Relaxed structures from a DFT study of atomic H adsorbed on amorphous Si3N4 with 4.3 NH2 and 4.3 NH per nm²

They can include metastable forms and reference structures, such as a clean host or a free molecule. Learned potentials proposed many of the starting structures, and made any amorphous part.

A slab (H29N46Si31, net moment 1 μB), relaxed in r2SCAN+rVV10 with the first 39 atoms held:
106
Lattice="10.7284 0 0 0.5929 10.8538 0 0 0 26" pbc="T T F"
H 2.188 4.547 5
H 5.754 2.33 5.18
H 10.494 4.261 5.169
H 3.997 7.335 5.398
H 6.981 8.052 5.417
H 3.483 2.948 5.589
H 6.258 10.457 5.727
H 5.228 4.859 5.786
Si 1.007 4.577 5.898
H 1.956 8.568 6.009
H 10.335 1.802 6.179
N 3.734 6.919 6.282
Si 5.192 1.868 6.478
N 3.711 2.662 6.536
N 8.811 6.255 6.483
H 2.967 10.382 6.474
N 5.474 0.144 6.553
H 8.732 0.884 6.606
H 11.187 8.916 6.608
N 0.959 6.191 6.706
Si 7.428 7.49 6.714
N 8.138 0.096 6.828
Si 4.791 5.75 6.882
Si 2.231 7.385 6.867
N 10.335 8.554 7.019
N 1.193 3.546 7.276
Si 10.277 6.88 7.401
N 3.258 10.443 7.433
Si 10.619 2.415 7.501
N 6.178 6.616 7.522
Si 6.697 0.455 7.707
N 6.376 2.136 7.84
Si 2.889 3.427 7.774
Si 9.291 9.658 7.783
Si 8.696 4.95 7.914
N 7.897 8.588 7.904
N 9.094 3.269 7.985
N 3.942 4.813 8.137
N 2.371 7.853 8.543
Si 2.258 0.79 8.621
N 0.538 1.13 8.55
Si 3.493 9.254 8.618
Si 7.496 3.028 8.842
N 9.796 5.977 8.789
N 7.275 4.74 8.888
N 3.07 2.256 9.003
N 4.985 8.628 8.992
Si 6.643 8.92 9.04
Si 6.426 6.196 9.217
N 7.097 10.536 9.339
N 9.642 10.52 9.319
Si 3.919 5.084 9.828
N 3.406 10.534 9.821
Si 10.51 0.301 9.894
Si 1.98 7.039 10.091
N 7.017 7.596 10.114
N 5.009 6.277 10.235
N 2.295 5.328 10.294
Si 10.026 5.747 10.445
N 7.794 2.465 10.461
Si 8.408 10.357 10.51
Si 3.644 2.449 10.636
N 4.63 3.787 10.604
Si 4.733 7.936 10.608
N 0.942 9.707 10.638
N 10.517 4.127 10.803
N 0.396 7.058 10.764
N 3.042 7.976 11.122
N 4.751 1.277 11.235
N 10.489 1.378 11.255
Si 9.438 2.784 11.28
Si 10.605 8.568 11.345
Si 4.409 10.716 11.262
Si 1.427 4.239 11.417
N 8.95 8.869 11.361
H 5.094 4.005 11.484
N 8.715 6.03 11.501
Si 6.46 1.794 11.554
N 2.217 2.695 11.604
Si 7.901 7.513 11.568
N 5.265 9.276 11.584
Si 2.227 9.39 11.727
N 7.379 0.394 11.901
Si 1.268 1.377 12.261
H 8.593 5.36 12.251
N 2.965 10.826 12.312
H 5.747 9.109 12.463
H 7.884 10.702 12.748
N 6.206 2.905 12.825
N 9.073 3.221 12.917
N 0.912 8.742 12.896
N 1.269 4.798 13.036
N 7.036 7.66 13.051
H 6.976 3.444 13.194
H 0.74 5.637 13.247
H 6.403 6.909 13.31
H 9.836 3.73 13.359
H 8.737 2.493 13.536
H 5.475 2.73 13.499
H 1.091 7.914 13.472
H 0.604 9.493 13.522
H 2.061 4.723 13.662
N 0.762 1.4 13.89
H 7.622 7.871 13.855
H 0.138 2.107 14.242
H 1.482 1.192 14.569

A slab (H29N46Si31, net moment 1 μB), relaxed in r2SCAN+rVV10 with the first 39 atoms held:
106
Lattice="10.7284 0 0 0.5929 10.8538 0 0 0 26" pbc="T T F"
H 2.188 4.547 5
H 5.754 2.33 5.18
H 10.494 4.261 5.169
H 3.997 7.335 5.398
H 6.981 8.052 5.417
H 3.483 2.948 5.589
H 6.258 10.457 5.727
H 5.228 4.859 5.786
Si 1.007 4.577 5.898
H 1.956 8.568 6.009
H 10.335 1.802 6.179
N 3.734 6.919 6.282
Si 5.192 1.868 6.478
N 3.711 2.662 6.536
N 8.811 6.255 6.483
H 2.967 10.382 6.474
N 5.474 0.144 6.553
H 8.732 0.884 6.606
H 11.187 8.916 6.608
N 0.959 6.191 6.706
Si 7.428 7.49 6.714
N 8.138 0.096 6.828
Si 4.791 5.75 6.882
Si 2.231 7.385 6.867
N 10.335 8.554 7.019
N 1.193 3.546 7.276
Si 10.277 6.88 7.401
N 3.258 10.443 7.433
Si 10.619 2.415 7.501
N 6.178 6.616 7.522
Si 6.697 0.455 7.707
N 6.376 2.136 7.84
Si 2.889 3.427 7.774
Si 9.291 9.658 7.783
Si 8.696 4.95 7.914
N 7.897 8.588 7.904
N 9.094 3.269 7.985
N 3.942 4.813 8.137
N 2.371 7.853 8.543
Si 2.259 0.792 8.616
N 0.539 1.139 8.566
Si 3.488 9.263 8.632
Si 7.494 3.03 8.841
N 9.809 5.957 8.791
N 7.275 4.742 8.891
N 3.076 2.26 8.992
N 4.98 8.628 9.003
Si 6.639 8.919 9.044
Si 6.429 6.206 9.219
N 7.103 10.533 9.341
N 9.645 10.52 9.317
Si 3.934 5.101 9.818
N 3.423 10.56 9.809
Si 10.526 0.26 9.903
Si 1.955 7.093 10.103
N 7.038 7.593 10.103
N 5.012 6.291 10.244
N 2.303 5.356 10.278
N 7.783 2.46 10.461
Si 10.016 5.765 10.458
Si 8.421 10.335 10.513
Si 3.677 2.442 10.603
N 4.642 3.795 10.589
Si 4.7 7.949 10.624
N 0.963 9.673 10.619
N 11.109 7.051 10.784
N 10.514 4.127 10.865
N 3.029 7.997 11.147
N 4.742 1.264 11.233
N 10.489 1.362 11.271
Si 9.409 2.753 11.292
Si 1.452 4.213 11.263
Si 4.373 10.706 11.268
Si 10.628 8.582 11.45
N 8.953 8.861 11.373
H 5.092 4.018 11.473
N 8.704 6.022 11.513
Si 6.446 1.774 11.554
N 2.234 2.709 11.558
Si 7.902 7.515 11.565
N 5.26 9.282 11.59
N 7.386 0.39 11.898
Si 2.139 9.371 11.863
Si 1.273 1.406 12.23
H 8.567 5.328 12.241
N 2.939 10.845 12.318
H 5.738 9.116 12.471
H 7.878 10.686 12.735
N 6.17 2.855 12.844
N 8.975 3.193 12.909
N 0.85 8.833 12.891
N 1.541 4.967 12.985
N 7.024 7.652 13.047
H 1.007 5.841 13.08
H 6.841 3.525 13.181
H 2.521 5.181 13.262
H 6.367 6.915 13.29
H 8.457 2.487 13.422
H 5.337 2.789 13.409
H 9.793 3.412 13.468
H 1.189 4.29 13.678
H 0.921 8.245 13.71
N 0.833 1.944 13.816
H 7.599 7.843 13.86
H 10.783 1.441 14.23
H 1.609 1.889 14.47

A slab (H29N46Si31, net moment 1 μB), relaxed in r2SCAN+rVV10 with the first 39 atoms held:
106
Lattice="10.7284 0 0 0.5929 10.8538 0 0 0 26" pbc="T T F"
H 2.188 4.547 5
H 5.754 2.33 5.18
H 10.494 4.261 5.169
H 3.997 7.335 5.398
H 6.981 8.052 5.417
H 3.483 2.948 5.589
H 6.258 10.457 5.727
H 5.228 4.859 5.786
Si 1.007 4.577 5.898
H 1.956 8.568 6.009
H 10.335 1.802 6.179
N 3.734 6.919 6.282
Si 5.192 1.868 6.478
N 3.711 2.662 6.536
N 8.811 6.255 6.483
H 2.967 10.382 6.474
N 5.474 0.144 6.553
H 8.732 0.884 6.606
H 11.187 8.916 6.608
N 0.959 6.191 6.706
Si 7.428 7.49 6.714
N 8.138 0.096 6.828
Si 4.791 5.75 6.882
Si 2.231 7.385 6.867
N 10.335 8.554 7.019
N 1.193 3.546 7.276
Si 10.277 6.88 7.401
N 3.258 10.443 7.433
Si 10.619 2.415 7.501
N 6.178 6.616 7.522
Si 6.697 0.455 7.707
N 6.376 2.136 7.84
Si 2.889 3.427 7.774
Si 9.291 9.658 7.783
Si 8.696 4.95 7.914
N 7.897 8.588 7.904
N 9.094 3.269 7.985
N 3.942 4.813 8.137
N 2.371 7.853 8.543
Si 2.255 0.789 8.623
N 0.534 1.131 8.558
Si 3.493 9.254 8.62
Si 7.495 3.03 8.842
N 9.799 5.972 8.788
N 7.274 4.742 8.887
N 3.068 2.255 9.002
N 4.985 8.63 8.994
Si 6.644 8.919 9.04
Si 6.426 6.197 9.217
N 7.098 10.535 9.34
N 9.642 10.516 9.321
Si 3.921 5.087 9.826
N 3.4 10.533 9.824
Si 10.506 0.299 9.9
Si 1.982 7.039 10.087
N 7.02 7.596 10.114
N 5.01 6.279 10.237
N 2.293 5.329 10.272
Si 10.03 5.738 10.445
N 7.791 2.468 10.46
Si 8.408 10.349 10.513
Si 3.647 2.452 10.632
N 4.634 3.788 10.598
Si 4.731 7.938 10.611
N 0.936 9.706 10.648
N 10.529 4.121 10.815
N 0.398 7.049 10.759
N 3.04 7.98 11.119
N 4.746 1.275 11.232
N 10.482 1.372 11.27
Si 9.432 2.79 11.282
Si 10.608 8.556 11.345
Si 4.4 10.717 11.267
Si 1.45 4.262 11.421
N 8.955 8.862 11.363
Si 6.456 1.789 11.55
H 5.089 4.005 11.483
N 8.718 6.023 11.502
N 2.228 2.707 11.608
Si 7.905 7.506 11.569
N 5.255 9.277 11.59
Si 2.223 9.392 11.73
N 7.371 0.386 11.897
Si 1.265 1.407 12.254
H 8.606 5.347 12.251
N 2.948 10.836 12.317
H 5.754 9.113 12.46
N 6.192 2.896 12.823
H 7.947 10.735 12.774
N 9.03 3.226 12.911
N 0.929 8.685 12.894
N 1.47 4.957 12.995
N 7.043 7.656 13.051
H 6.943 3.461 13.191
H 0.747 5.613 13.261
H 9.853 3.554 13.409
H 6.46 6.883 13.352
H 1.15 7.825 13.4
H 8.617 2.489 13.475
H 5.457 2.715 13.49
H 0.588 9.369 13.578
H 1.638 4.314 13.757
H 7.603 7.971 13.838
N 0.775 1.748 13.861
H 10.6 1.4 14.158
H 1.459 1.531 14.576

A slab (H29N46Si31, net moment 1 μB), relaxed in r2SCAN+rVV10 with the first 39 atoms held:
106
Lattice="10.7284 0 0 0.5929 10.8538 0 0 0 26" pbc="T T F"
H 2.188 4.547 5
H 5.754 2.33 5.18
H 10.494 4.261 5.169
H 3.997 7.335 5.398
H 6.981 8.052 5.417
H 3.483 2.948 5.589
H 6.258 10.457 5.727
H 5.228 4.859 5.786
Si 1.007 4.577 5.898
H 1.956 8.568 6.009
H 10.335 1.802 6.179
N 3.734 6.919 6.282
Si 5.192 1.868 6.478
N 3.711 2.662 6.536
N 8.811 6.255 6.483
H 2.967 10.382 6.474
N 5.474 0.144 6.553
H 8.732 0.884 6.606
H 11.187 8.916 6.608
N 0.959 6.191 6.706
Si 7.428 7.49 6.714
N 8.138 0.096 6.828
Si 4.791 5.75 6.882
Si 2.231 7.385 6.867
N 10.335 8.554 7.019
N 1.193 3.546 7.276
Si 10.277 6.88 7.401
N 3.258 10.443 7.433
Si 10.619 2.415 7.501
N 6.178 6.616 7.522
Si 6.697 0.455 7.707
N 6.376 2.136 7.84
Si 2.889 3.427 7.774
Si 9.291 9.658 7.783
Si 8.696 4.95 7.914
N 7.897 8.588 7.904
N 9.094 3.269 7.985
N 3.942 4.813 8.137
N 2.371 7.853 8.543
Si 2.262 0.795 8.616
N 0.54 1.138 8.561
Si 3.486 9.261 8.629
Si 7.496 3.029 8.839
N 9.801 5.962 8.788
N 7.274 4.741 8.893
N 3.077 2.262 8.998
N 4.979 8.627 8.999
Si 6.637 8.919 9.038
Si 6.423 6.2 9.214
N 7.102 10.532 9.343
N 9.645 10.522 9.314
Si 3.914 5.098 9.821
N 3.425 10.559 9.808
Si 10.524 0.269 9.897
Si 1.961 7.068 10.097
N 7.024 7.594 10.106
N 5.009 6.283 10.238
N 2.29 5.348 10.265
N 7.786 2.46 10.459
Si 10.039 5.745 10.451
Si 8.424 10.339 10.509
Si 3.651 2.449 10.623
N 4.63 3.795 10.6
Si 4.712 7.943 10.618
N 0.965 9.683 10.611
N 10.529 4.114 10.829
N 11.11 7.056 10.758
N 3.034 7.999 11.134
N 4.739 1.27 11.239
N 10.478 1.357 11.269
Si 9.432 2.776 11.275
Si 4.376 10.708 11.263
Si 1.466 4.264 11.396
Si 10.637 8.577 11.421
N 8.961 8.862 11.366
Si 6.447 1.775 11.544
H 5.07 4.039 11.48
N 8.732 6.031 11.518
Si 7.916 7.512 11.546
N 2.222 2.697 11.582
N 5.259 9.28 11.591
Si 2.143 9.373 11.841
N 7.382 0.388 11.897
Si 1.266 1.401 12.227
H 8.57 5.319 12.223
N 2.942 10.836 12.316
H 5.784 9.138 12.447
H 7.851 10.67 12.72
N 6.195 2.841 12.854
N 9.001 3.21 12.904
H 4.052 6.686 12.923
N 0.86 8.814 12.875
N 1.606 4.979 12.954
N 7.032 7.654 13.034
H 1.278 5.926 13.077
H 6.884 3.499 13.179
H 6.287 6.988 13.207
H 8.543 2.466 13.419
H 5.335 2.824 13.377
H 9.844 3.444 13.42
H 0.966 8.153 13.63
N 0.78 1.826 13.834
H 1.385 4.399 13.751
H 7.617 7.708 13.858
H 10.718 1.286 14.166
H 1.532 1.708 14.503
